First-principles data

crystal; space group; functional; remark; energy of mixing ΔE_mix (reference states: Nb5Rh and Nb5Co, both in space group Cmmm) [meV per atom]
Nb10CoRh; #12; r2SCAN; doubtful: the cell and its end members may not have kept one structure; 3.261